DFT results

Q: What does BEEF-vdW give for substitutional Mo on the Ta site (MoTa) in BiTa<sub>3</sub>K<sub>4</sub>O<sub>12</sub> (Im-3m) (substitution level 1/6)?
A: The substitution energy E<sub>sub</sub> is 2.78 eV.

Q: What does vdW-DF-C09 give for substitutional Al on the In site (AlIn) in zinc-blende indium antimonide (F-43m) (substitution level 1/16)?
A: The substitution energy E<sub>sub</sub> is -0.13 eV.

Q: What does hybrid DFT (HSE06) give for substitutional Cd on the In site (CdIn) (11-fold site) in In<sub>3</sub>Y<sub>2</sub> (Fdd2) (substitution level 1/18)?
A: The substitution energy E<sub>sub</sub> is 0.33 eV.

Task: estimate the PET-MAD-S 1.6 (machine-learned potential) result for Sn substituting for Pb (site 4 of 4) in Pb7STe6 (C2/m) (1 in 21).
Answer: substitution energy E<sub>sub</sub> 0.50 eV

Task: estimate the BEEF-vdW result for substitutional Mg on the vanadium site (Mg<sub>V</sub>) in VNbO<sub>5</sub> (Pnma) (substitution level 1/4) (remark: doubtful: it includes the strain energy of another functional's geometry).
Answer: substitution energy E<sub>sub</sub> 6.40 eV

Task: estimate the DFT (r2SCAN) result for substitutional Ge on the P site (GeP) (next to 3 Al and 1 In) in Al<sub>5</sub>InN<sub>3</sub>P<sub>3</sub> (P3m1) (substitution level 1/12) (remark: doubtful).
Answer: substitution energy E<sub>sub</sub> 1.94 eV

Q: What does DFT (r2SCAN) give for substitutional Ti on the Si site (TiSi) in C40 tungsten disilicide (substitution level 1/18)?
A: The substitution energy E<sub>sub</sub> is 0.14 eV.

Task: estimate the DFT (r2SCAN) result for substitutional P on the Te site (PTe) (site 2 of 7) in Sn<sub>3</sub>Ge<sub>5</sub>SeTe<sub>7</sub> (P1) (substitution level 1/14) (remark: doubtful: it includes the strain energy of another functional's geometry).
Answer: substitution energy E<sub>sub</sub> 0.54 eV

Task: estimate the DFT (PBEsol) result for substitutional Zr on the Ta site (ZrTa) in trirutile zinc tantalate (substitution level 1/8).
Answer: substitution energy E<sub>sub</sub> 1.01 eV

Q: What does PET-OMat-S (machine-learned potential) give for substitutional I on the Te site (ITe) in a sheet of Ga<sub>2</sub>S<sub>2</sub>Te (substitution level 1/12)?
A: The substitution energy E<sub>sub</sub> is -0.33 eV.

Task: estimate the PET-MAD-S 1.6 (machine-learned potential) result for substitutional B on the C site (BC) (next to 2 Ta and 4 Ti) in Ti<sub>3</sub>TaC<sub>4</sub> (Pm-3m) (substitution level 1/16).
Answer: substitution energy E<sub>sub</sub> 0.93 eV

Q: What does hybrid DFT (HSE06) give for Ge substituting for In (site 2 of 2) in In4Ga2P3Sb3 (P1) (1 in 8) (remark: doubtful: it includes the strain energy of another functional's geometry)?
A: The substitution energy E<sub>sub</sub> is 1.38 eV.

Q: What does PET-OMat-S (machine-learned potential) give for substitutional Be on the In site (BeIn) in cubic indium phosphide (F-43m) (substitution level 1/16)?
A: The substitution energy E<sub>sub</sub> is 0.37 eV.

Q: What does SevenNet-l3i5 (machine-learned potential) give for substitutional Co on the Cu site (CoCu) in CuPtTe<sub>4</sub> (P2/m) (substitution level 1/8)?
A: The substitution energy E<sub>sub</sub> is -0.61 eV.

Task: estimate the DFT (PBEsol) result for substitutional Zn on the In site (ZnIn) in In<sub>3</sub>Au<sub>2</sub>PtSc<sub>3</sub> (P31m) (substitution level 1/9).
Answer: substitution energy E<sub>sub</sub> 0.36 eV

Q: What does WC give for substitutional Hf on the Sc site (HfSc) in Cu<sub>4</sub>RhSc (F-43m) (substitution level 1/4)?
A: The substitution energy E<sub>sub</sub> is -0.04 eV.

Q: What does hybrid DFT (HSE06) give for substitutional Zn on the As site (ZnAs) in AlAg<sub>2</sub>AsS<sub>4</sub> (P1) (substitution level 1/4) (remark: doubtful: it includes the strain energy of another functional's geometry)?
A: The substitution energy E<sub>sub</sub> is -1.47 eV.

Q: What does DFT (PBEsol) give for S substituting for O in Ba2SrRuO6 (R-3) (1 in 18) (remark: not the ground state)?
A: The substitution energy E<sub>sub</sub> is 2.30 eV.

Q: What does DFT (PBEsol) give for S substituting for O (5-fold site) in Na2BaMgP2O8 (P-3) (1 in 24)?
A: The substitution energy E<sub>sub</sub> is 3.28 eV.

Task: estimate the DFT-LDA result for substitutional Pd on the Sn site (PdSn) in pyrite-type tin dioxide (Pa-3) (substitution level 1/8) (remark: doubtful: it includes the strain energy of another functional's geometry).
Answer: substitution energy E<sub>sub</sub> 4.23 eV

Task: estimate the hybrid DFT (HSE06) result for Li substituting for Pd (site 5 of 7) in Pd13Ag3 (Amm2) (1 in 26) (remark: doubtful: it includes the strain energy of another functional's geometry).
Answer: substitution energy E<sub>sub</sub> -1.17 eV

Q: What does optB88-vdW give for In substituting for Ga (site 3 of 4) in Ga4Al3AsSb6 (Cm) (1 in 12) (remark: doubtful: it includes the strain energy of another functional's geometry)?
A: The substitution energy E<sub>sub</sub> is 0.21 eV.

Q: What does DFT (PBEsol) give for N substituting for S (6-fold site) in Ca3Sc3ZnS8 (R-3m) (1 in 16)?
A: The substitution energy E<sub>sub</sub> is 1.18 eV.

Q: What does DFT (PBEsol) give for substitutional Zn on the Co site (ZnCo) (6-fold site) in Co<sub>7</sub>Ta<sub>6</sub> (R-3m) (substitution level 1/28)?
A: The substitution energy E<sub>sub</sub> is 0.16 eV.

Q: What does hybrid DFT (HSE06) give for substitutional Nb on the Ti site (Nb<sub>Ti</sub>) in VTi (P4/nmm) (substitution level 1/16)?
A: The substitution energy E<sub>sub</sub> is -0.09 eV.

Q: What does DFT (PBEsol) give for substitutional Ge on the C site (GeC) (next to 4 Si) in Ti<sub>2</sub>Si<sub>3</sub>C<sub>5</sub> (Imm2) (substitution level 1/25)?
A: The substitution energy E<sub>sub</sub> is 2.23 eV.

Q: What does hybrid DFT (HSE06) give for substitutional Zn on the Si site (ZnSi) (next to 1 Ir, 1 Si and 7 Y) in IrY<sub>2</sub>Si<sub>2</sub> (C2/m) (substitution level 1/12) (remark: doubtful: it includes the strain energy of another functional's geometry)?
A: The substitution energy E<sub>sub</sub> is 1.11 eV.

Task: estimate the rVV10 result for Br substituting for Se (site 3 of 5) in NbMo3S3Se5 (Cm) (1 in 10).
Answer: substitution energy E<sub>sub</sub> 0.35 eV

Task: estimate the MACE-MPA-0 (machine-learned potential) result for Co substituting for Pt in PtCu3 (Pm-3m) (1 in 8).
Answer: substitution energy E<sub>sub</sub> 1.33 eV

Task: estimate the r²SCAN+SOC result for substitutional Sn on the In site (SnIn) (7-fold site) in In<sub>7</sub>Au<sub>2</sub>Sr<sub>3</sub> (C2/m) (substitution level 1/21) (remark: doubtful: it includes the strain energy of another functional's geometry).
Answer: substitution energy E<sub>sub</sub> 0.11 eV

Task: estimate the SG4 result for Nb substituting for Ti in Ti4Co7Ge6 (Im-3m) (1 in 8).
Answer: substitution energy E<sub>sub</sub> 0.81 eV

Task: estimate the DFT-LDA result for substitutional Cu on the Cd site (CuCd) in InCdAsS (R3m) (substitution level 1/7) (remark: doubtful: it includes the strain energy of another functional's geometry).
Answer: substitution energy E<sub>sub</sub> 1.14 eV